Simulation summary

Formula, Symmetry, Theory, Remark, net spin moment [μ_B/atom]
Pb7CuI16, "C2/m, #12", rev-vdW-DF2, the magnetic order is undecided, 0.0
LaLuSi, I4/mmm, r2SCAN+rVV10, -, 0.3
La2PdZn, "Fm-3m, #225", r2SCAN, -, 0.0
K3BrCl2, "I4/mmm, #139", r2SCAN+rVV10, -, 0.0
uranium diboride, "P6/mmm, #191", PBE, -, 0.0
Ca2ZrHO2, "P4/nmm, #129", r2SCAN+rVV10, -, 0.0
CoNiGa2, "Fm-3m, #225", r2SCAN, -, 0.3
CaScGe2, "Pmmn, #59", r2SCAN, -, 0.0
LaErAl4, "P-3m1, #164", r2SCAN, 4f moments left out, 0.0
dipotassium hexaiodoplatinate, "P21/c, #14", r2SCAN+rVV10, -, 0.0
MgAlSi, "Pnma, #62", r2SCAN, -, 0.0
zirconium(I) chloride, "R-3m, #166", optB86b-vdW, -, 0.0
LiCd2InTe4, "I-42m, #121", r2SCAN+rVV10, -, 0.0
Ca3NF3, "Pm-3m, #221", r2SCAN+rVV10, -, 0.0
K6CuAsO2, "Cmmm, #65", r2SCAN+rVV10, -, 0.0
YCo3B2, "P6/mmm, #191", r2SCAN, -, 0.0
Ba3PdO, "Pnma, #62", r2SCAN+rVV10, -, 0.0
TlSnI3, Pnma, r2SCAN+rVV10, -, 0.0
Re2Pd2Ag, I4/mmm, r2SCAN, -, 0.0
Pt2CuZn, Fm-3m, r2SCAN, -, 0.0
HoInCl6, "C2, #5", r2SCAN+rVV10, 4f moments left out, 0.0
BiSeI, P3m1, r2SCAN+rVV10, -, 0.0
NdPt3Si, "P4mm, #99", r2SCAN, 4f moments left out, 0.0
OsPt3B, "R-3m, #166", r2SCAN, -, 0.0